DFT results

Calculations on a regular Si-Si bond near the SiO2/relaxed Si0.25Ge0.75(001) interface (0.7 Å into the Si0.25Ge0.75 from interface 2, at a site bonded to 2 Ge + 1 O + 1 Si) with HSE06 (remark: one site in one model; shallow levels aren't counted) yield a stable charge from the valence band maximum to the conduction band minimum of Si0.25Ge0.75 of 0.00 e.